Computed values

Crystal & Space group & Case & Functional & Remark & Result \\
\hline
carbon & Fd-3m, no. 227 & In_{C} center, charge +1, 2 unpaired electrons, no free-carrier scattering, 1e20 defects/cm³ & PBEsol (partly with r2SCAN force constants) + T-matrix and Boltzmann transport & the same calculation in r2SCAN missed its lab check on dopants that give free carriers; leaves out scattering by the defect's spin or reorientation; rough, as its spin state depends on the k-points & mode-averaged phonon scattering rate at 4 THz due solely to defect-induced mass disorder 6.1 ns⁻¹; mode-averaged phonon scattering rate at 6 THz due solely to defect-induced mass disorder 110 ns⁻¹; mode-averaged phonon scattering rate at 8 THz due solely to defect-induced mass disorder 860 ns⁻¹; mode-averaged phonon scattering rate at 12 THz due solely to defect-induced mass disorder 100 ns⁻¹; mode-averaged phonon scattering rate at 16 THz due solely to defect-induced mass disorder 60 ns⁻¹; mode-averaged phonon scattering rate at 24 THz due solely to defect-induced mass disorder 80 ns⁻¹ \\
nickel & Fm-3m, no. 225 & solute Au on the (111) surface, unreconstructed, with the A step (close-packed, with a square microfacet), on the vicinal (557) surface with terraces 12.0 Å wide, one Au per 7.3 Å of step, with Au in place of a step-edge Ni atom & GGA-PBEsol & - & Δz above the unrelaxed step-edge atoms 0.17 Å; in-plane offset Δx from the unrelaxed step edge in the step-down direction 0.09 Å; closest Au-Ni contact 2.52 Å \\
SiH(OH)-Si + HF reaction in water (Si–Si cleavage, (100)-like edge of the H-capped Si10 cage) & - & 3 further explicit waters, etchant at 1 mol/L, associative path & ωB97M-V/SMD//B3LYP-D4 & this method missed its lab check & in vacuo electronic energy contribution to the free energy of activation at 25 °C 48.2 kJ/mol; implicit solvation term in ΔG‡ (25 °C) -39.4 kJ/mol; ZPE correction to the activation free energy at 25 °C 6.5 kJ/mol; thermal contribution to the activation enthalpy (excluding zero-point energy) at 25 °C 0.9 kJ/mol; −TΔ‡S (25 °C) 50.4 kJ/mol \\
pair of neutral Be and W atoms in vacuum & - & lowest electronic state found, relative to the separate atoms & scalar-relativistic Hartree-Fock & not checked against measurements & interatomic potential at 0.15 Å 8737.4 eV; interatomic potential at 0.2 Å 4814.1 eV; interatomic potential at 0.25 Å 2922.0 eV; interatomic potential at 0.3 Å 1908.1 eV; interatomic potential at 0.35 Å 1302.8 eV; interatomic potential at 0.4 Å 912.8 eV \\
gaseous SiH3SiHI2 & - & - & ωB97X-D3(BJ) & - & magnitude of the dipole moment 1.24 D \\
low-density amorphous InGaZnO4 (4.75 g/cm³) & - & Zn atom (bonded to 3 O and 1 H; to 4 O without the defect; 1.68 Å from the defect) at interstitial H (charge -1; as H on metal; nearest metals Zn at 1.6 Å, Zn at 1.7 Å, Ga at 3.7 Å, In at 3.8 Å and Zn at 3.9 Å) & r²SCAN & not checked against measurements; a learned potential made the glass; usually not the lowest form at this charge; includes a lasting rearrangement of the glass; without the cell's charged background, about 0.2 eV higher per unit of positive charge; with the core hole its sign may differ & initial-state Zn 1s core-level shift (CLS) from the mean Zn binding energy in the defect-free film 0.45 eV; initial-state chemical shift of the Zn 1s XPS binding energy from the same atom's defect-free value 0.72 eV \\
tetragonal (P42/nmc) Hf0.5Zr0.5O2 with N on 9.38% of the anion sites and compensating vacancies on 4.69% of the O sites & - & stress-free, one quasi-random Hf16Zr16O55N6 cell & r2SCAN+rVV10 & - & calculated density 8.290 g/cc; effective polar phonon frequency 243 cm-1 \\
a-In–Ga–Zn–O with cation ratio In:Ga:Zn = 1:1:4 & - & O atom (bonded to 1 Ga and 2 Zn; to 1 In, 1 Ga and 2 Zn without the defect; 2.67 Å from the defect) at an O vacancy (charge +2; the missing O was bonded to 1 In, 1 Ga and 1 Zn; nearest metals In at 2.2 Å, Zn at 2.3 Å, Ga at 2.8 Å, Zn at 3.1 Å and Zn at 3.4 Å) & r²SCAN & not checked against measurements; a learned potential made the glass; without the cell's charged background, about 0.2 eV higher per unit of positive charge; with the core hole its sign may differ & initial-state O 1s core-level shift (CLS) from the mean O binding energy in the defect-free film 0.42 eV; initial-state chemical shift of the O 1s XPS binding energy from the same atom's defect-free value 0.21 eV \\
titanium disilicide & Fddd, no. 70 & interstitial O diffusion, with a the shortest axis and c the longest, in the fastest direction, along [100] & r2SCAN+rVV10 + harmonic transition-state theory on rescaled r2SCAN geometries and vibrations & not checked against measurements; reaching this path from the most stable site may cost more & log10 diffusivity (m²/s, T = 100 °C) -13.7; log10 diffusivity (m²/s, T = 400 °C) -10.5; log10 diffusivity (m²/s, T = 800 °C) -9.1; Arrhenius activation energy Ea of diffusion at 400 °C 0.52 eV; log₁₀ of the diffusivity prefactor in m²/s at 400 °C -6.6 \\
gas-phase reaction Ga(dmap)3 + H2O → Ga(OH)(dmap)2 + Hdmap & - & dmap: 1-dimethylamino-2-propoxo & transition-state theory on PBE0-D3(BJ) & not checked against measurements; the barrier from the reactants' complex may be much higher & log10(k′/s⁻¹), with k′ the pseudo-first-order rate constant at 100 Pa co-reactant and 200 °C -0.5; log10(k′/s⁻¹), with k′ the pseudo-first-order rate constant at 100 Pa co-reactant and 300 °C -0.1; log10(k′/s⁻¹), with k′ the pseudo-first-order rate constant at 100 Pa co-reactant and 400 °C 0.1 \\
a-In–Ga–Zn–O with cation ratio In:Ga:Zn = 1:1:2 & - & Zn atom (bonded to 4 O; 1.97 Å from the defect) at an O vacancy (charge +2; the missing O was bonded to 2 In and 2 Zn; nearest metals Zn at 2.0 Å, In at 2.4 Å, In at 2.4 Å, Zn at 3.0 Å and Ga at 3.4 Å) & r²SCAN & such values missed their lab check; a learned potential made the glass; includes a lasting rearrangement of the glass & C_Q(⁶⁷Zn) 16.8 MHz; asymmetry ηQ of the quadrupole coupling tensor 0.30 \\
interstitial hydrogen in amorphous gallium zinc oxide (Ga:Zn = 1:2) & - & 156-atom sample no. 3 & HISS & a learned potential made the glass; the activation energy is too high, to judge by measurements & long-range diffusion barrier relative to the most stable site, q = +1 1.91 eV \\
unsupported (001) nanosheet comprising 8 cationic layers of t-Hf0.5Zr0.5O2 (P42/nmc) & - & indexed on a 3.6 × 3.6 × 5.2 Å cell, Hf and Zr in alternate planes, with 2 × (O replaced by 2 F) on each face per 26 Å² cell & HSE06 on r2SCAN+rVV10 geometries & not checked against measurements & relative energy of the parent bulk polymorph, referenced to bulk monoclinic P21/c 124.3 meV per cation \\
Al/Rh-terminated RhAl(110) with adsorbed Al(CH3)2Cl & - & - & optB88-vdW//rev-vdW-DF2 & the same calculation in rev-vdW-DF2 missed its lab check & adsorption energy (negative values indicate binding) -1.57 eV; ΔE_form (ref. Al(s), CH4(g), HCl(g), H2(g)) -1.64 eV \\
an adlayer of TaCp on N-terminated ε-TaN(10-11) & - & 1.96 nm² cell & RPBE//rev-vdW-DF2 & not checked against measurements; a forced packing, past saturation & E_form per adsorbate (mean, 4.6 nm⁻², reference states Ta(s), CH4(g), H2(g)) 6.56 eV; E_form per adsorbate (mean, 5.1 nm⁻², reference states Ta(s), CH4(g), H2(g)) 7.04 eV \\
a (110) superlattice of rutile TiO2 and SnO2 & - & 1 and 1 cation planes in turn, stress-free, space group Pm & r2SCAN+rVV10 & not checked against measurements & effective coordination number (ECN) of tin 6; largest deviation of Sn from its ideal lattice site 0.01 Å; largest deviation of O from its ideal lattice site 0.06 Å \\
gaseous Mo(CO)2(NO) & - & name: dicarbonyl(nitrosyl)molybdenum & binary-encounter-Bethe (BEB) theory on Hartree-Fock orbitals with an ωB97M-V threshold & not checked against measurements; its ionization threshold is unsure; Hartree-Fock's electronic state may differ from DFT's & total ionization cross section at an incident electron energy of 8 eV 0.120 Å²; total ionization cross section at an incident electron energy of 10 eV 0.462 Å²; total ionization cross section at an incident electron energy of 12 eV 1.23 Å²; total ionization cross section at an incident electron energy of 15 eV 2.33 Å²; total ionization cross section at an incident electron energy of 20 eV 4.41 Å²; total ionization cross section at an incident electron energy of 30 eV 8.27 Å² \\
Nd-for-Al substitution at the (10-10) 180° domain wall of wurtzite-structure AlN & - & the zigzag inversion boundary IDB*, charge 0, one defect per 93 Å² of wall & r2SCAN+rVV10 & - & minimum Nd bond length at the lowest-energy domain-wall site 2.22 Å; Bader charge of Nd at its most stable site at the domain wall 1.84 e; distance from Nd to its nearest bonded neighbour in the preferred domain 2.22 Å; Bader charge on Nd in the energetically favored domain 1.83 e \\
alpha-gallium(III) oxide & - & Hf_{Ga} center & DD-RSH-CAM & a further charge may be stable; this method missed its lab check & highest stable charge q 1 e; lower limit of the stable charge states 0.00 e \\
amorphous Ga-Zn oxide (Ga:Zn = 2:1) & - & Zn atom (neighbours O at 1.91, 1.95, 1.97 and 2.07 Å; nearest metal Ga at 2.98 Å; 3.6 Å from the defect) at an O vacancy holding one H (charge 0; as H on metal; the missing O was bonded to 2 Ga and 1 Zn; nearest metals Zn at 1.6 Å, Ga at 1.9 Å, Ga at 2.2 Å, Zn at 3.3 Å and Zn at 3.6 Å) & HSE06 on r2SCAN geometries & not checked against measurements; a learned potential made the glass; the isotropic part lacks core polarization; this form is never the stable one in HSE06 & isotropic part of the ⁶⁷Zn hyperfine interaction -9.3 MHz; smallest-magnitude principal value of the ⁶⁷Zn hyperfine tensor -8.7 MHz; ⁶⁷Zn hyperfine coupling Ayy (intermediate-magnitude principal value) -9.4 MHz; largest-magnitude principal value of the ⁶⁷Zn hyperfine tensor -9.7 MHz \\
(101) tantalum trialuminide surface & I4/mmm, no. 139 & outer planes as cut: Al/Al/Al/Ta at depths of 0.0/0.9/1.8/2.6 Å, axes: 3.8 × 3.8 × 8.6 Å & optB88-vdW//rev-vdW-DF2 & not checked against measurements & E_surf (at mid-range chemical potentials) 1.61 J m-2 \\
m-hafnia & - & Al_{Hf} center, charge +1, spin 1, about C1 symmetry, nucleus: O with 3 Hf at 2.03 to 2.18 Å, 2.71 Å from the atom with the most spin & r2SCAN on HSE06 geometries & a lower, rearranged state exists & local spin population from Voronoi analysis 0.071 electrons \\
one Au atom on a defect-free, freestanding hexagonal SiO2 bilayer & - & - & RPBE on r2SCAN+rVV10 geometries & not checked against measurements & energy barrier for passing through the monolayer from its lowest-energy site 0.63 eV \\
the gas-phase dissociative ionization e⁻ + FeBr(CO)3 → Fe(CO)3⁺ + Br + 2 e⁻ & - & - & PBE0-D3(BJ)//ωB97X-D3(BJ) & not checked against measurements; a ground state's spin is unsure & thermochemical threshold Eth(0 K) 10.05 eV \\
lone Ag adatom on a suspended 1H-MoS2 sheet, one layer thick, with a 21.8° tilt boundary of pentagons and heptagons with Mo-Mo bonds & - & where it lands & r2SCAN+rVV10 & - & Bader partial charge of silver 0.39 e; Hirshfeld magnetic moment of Ag 0.00 μB; total spin moment M_tot 1 μB; shortest silver–sulfur distance 2.60 Å; shortest silver–molybdenum distance 2.85 Å \\
bare Ru(0001) & - & reaction RuCp2 → C10H9Ru* + H* (by C-H scission; RuCp2 = bis(cyclopentadienyl)ruthenium) at a full inhibitor layer of 3-hexyne (bound by hexyne → C6H9* + ½ H2; 3.2 per nm²), less one molecule per cell,, 1.57 nm² cell & r2SCAN+rVV10 & an unconfirmed saddle & reacting C···H separation at the transition state 1.59 Å; reacting H···Ru separation at the transition state 1.71 Å; reacting C···Ru separation at the transition state 3.12 Å \\
gas-phase reaction Zr(NEt2)4 + HF → ZrF(NEt2)3 + HNEt2 & - & - & ωB97M-V//PBE0-D3(BJ) & not checked against measurements; the reactants first form a complex; the barrier from the reactants' complex may be much higher & one-step activation enthalpy at 298 K relative to the separated reactants -42.6 kJ/mol; Gibbs free energy of activation at 298 K and 1 bar (one step, relative to separated reactants) 4 kJ/mol; Gibbs free energy of activation at 500 K and 1 bar (one step, relative to separated reactants) 37 kJ/mol; Gibbs free energy of activation at 700 K and 1 bar (one step, relative to separated reactants) 70 kJ/mol \\
amorphous Ga-Zn oxide (Ga:Zn = 5:1) & - & O atom (bonded to 2 Ga and 1 Zn; 2.33 Å from the defect) at interstitial H (charge -1; as a hydroxyl; nearest metals Ga at 2.3 Å, Zn at 2.4 Å, Ga at 2.5 Å, Ga at 2.6 Å and Ga at 2.7 Å) & LAK on r2SCAN geometries & such values missed their lab check; a learned potential made the glass; metals trap two of the electrons, and in HSE06 such forms are almost never as stable as charge +1; includes a lasting rearrangement of the glass & ¹⁷O quadrupole coupling C_Q (eQV_zz/h) 5.65 MHz \\
regular Al-O bond near the interface of Al2O3 on As-terminated In0.5Ga0.5As(001) & - & 1.0 Å into the amorphous Al2O3 from interface 1, the upper As-terminated (001) face of In0.5Ga0.5As against Al2O3, total charge 0, reaction: Al-O + HF → Al-F + H-O & r2SCAN + harmonic transition-state theory & one path at one site in one model; the bonds that change differ from those named; only H's modes are counted, with one too many at the saddle; no tunnelling; not checked against measurements & KIE (kH/kD) of the forward reaction at 125 °C 1.9; KIE (kH/kD) of the forward reaction at 400 °C 1.4; kinetic isotope effect on the reverse rate constant, kH/kD, at 125 °C 2.5; kinetic isotope effect on the reverse rate constant, kH/kD, at 400 °C 1.6 \\
Rh(EtCp)(chd) adsorbed on Rh(111) & - & chd: 1,3-cyclohexadiene & detailed balance with unit sticking on rev-vdW-DF2 & this method missed its lab check on binding energies & log10(k_des/s⁻¹) at 200 °C 1.8; log10(k_des/s⁻¹) at 300 °C 4.5; log10(k_des/s⁻¹) at 400 °C 6.4 \\
polar orthorhombic (Pca21) ZrO2 with Al on 6.25% of the cation sites, Ce on 3.12% of the cation sites and compensating vacancies on 1.56% of the O sites & - & stress-free, one quasi-random Zr29Al2CeO63 cell, lowest unconstrained path found for polarization reversal in 32 formula units & GGA-PBEsol & not checked against measurements & energy barrier for polarization reversal 16.2 meV per formula unit \\
amorphous Al2O3 with 7.2 OH per nm² & - & reaction Mo(MeCp)(CO)2(NO) → Mo(MeCp)(CO)(NO)* + CO (Mo(MeCp)(CO)2(NO) = dicarbonyl(methylcyclopentadienyl)(nitrosyl)molybdenum) at a full inhibitor layer of aniline (bound by aniline + OH* → C6H6N* + H2O; 4.5 per nm²), less one molecule per cell,, 1.11 nm² cell & rev-vdW-DF2//r2SCAN+rVV10 & not checked against measurements; a higher saddle may lie on the way; from a constrained structure, not a true saddle; one patch of a glass that a learned potential made; the constraint may raise the top; the slab has a lower form; the true top may be higher & ΔETS (vs. separated reactants) 3.38 eV; energy barrier with respect to the adsorbed state 3.92 eV; transition-state energy difference between the inhibited and uninhibited surfaces (inhibited − uninhibited, each at its best site) 3.03 eV \\